Computed values

When a single Ag adatom on Ag(100) is calculated with DFT-PBEsol (remark: the same calculation in r2SCAN+rVV10 missed its lab check on metal adatoms), the adsorption energy from the free atom (negative if bound) is -2.518 eV.

We ran DFT-PBEsol on a single Mo adatom on Ru(0001) with 0.25 ML Ag substituted into the top layer (remark: the same calculation in r2SCAN+rVV10 missed its lab check on metal adatoms; the added element's arrangement is assumed) and found that its adsorption energy from the free atom (negative if bound) is -6.428 eV.

We ran HSE06+D3(BJ)//r²SCAN+rVV10 on an isolated Ir adatom on clean β-Si3N4(0001) (remark: the same calculation in r2SCAN+rVV10 missed its lab check on metal adatoms; the surface is metastable, as it has a lower form) and found that its adsorption energy from the free atom (negative if bound) is -5.781 eV.

We ran DFT-PBEsol on a single Cu adatom on a bilayer of Zn adopting the in-plane lattice of Cu(111) (remark: the same calculation in r2SCAN+rVV10 missed its lab check on metal adatoms; the adatom is metastable, as it's lower once it enters or rearranges the surface; the added element's arrangement is assumed) and found that its adsorption energy from the free atom (negative if bound) is -2.438 eV.

When a single Au self-adatom on Au(111) under 1.5% biaxial tension is calculated with DFT-PBEsol (remark: the same calculation in r2SCAN+rVV10 missed its lab check on metal adatoms), the adsorption energy from the free atom (negative if bound) is -2.995 eV.

We ran DFT-PBEsol on a single Ru adatom on W(110) with 0.25 ML Bi substituted into the top layer (remark: the same calculation in r2SCAN+rVV10 missed its lab check on metal adatoms; the adatom is metastable, as it's lower once it enters or rearranges the surface; probably depends on the cell's size; the added element's arrangement is assumed) and found that its adsorption energy from the free atom (negative if bound) is -6.531 eV.

When a single Ni adatom on Ni(111) under 1.5% of biaxial tension is calculated with RPBE (remark: the same calculation in r2SCAN+rVV10 missed its lab check on metal adatoms), the adsorption energy from the free atom (negative if bound) is -3.114 eV.

We ran RPBE on a single Cu adatom on two layers of pseudomorphic Ru on Rh(111) (remark: the same calculation in r2SCAN+rVV10 missed its lab check on metal adatoms; the added element's arrangement is assumed) and found that its adsorption energy from the free atom (negative if bound) is -2.675 eV.

When a single W adatom on Mo(110) with In in a quarter of its top layer is calculated with r²SCAN+rVV10 (remark: this method missed its lab check on metal adatoms; the added element's arrangement is assumed), the adsorption energy from the free atom (negative if bound) is -6.175 eV.

We ran DFT-PBEsol on an individual Ir adatom on the (111) face of iridium (remark: the same calculation in r2SCAN+rVV10 missed its lab check on metal adatoms) and found that its adsorption energy from the free atom (negative if bound) is -6.134 eV.

When N/AlN(10-10) (single adatom, bare surface) is calculated with rev-vdW-DF2 (remark: not checked against measurements), the adsorption energy from the free atom (negative if bound) is -2.802 eV.

When a single Cu adatom on Ta(110) with Pd in a quarter of its top layer is calculated with r²SCAN+rVV10 (remark: this method missed its lab check on metal adatoms; the added element's arrangement is assumed), the adsorption energy from the free atom (negative if bound) is -3.843 eV.